## monoclinic K2Cd2O3 (P21/c)
HSE06 results
computed least direct gap: 1.93 eV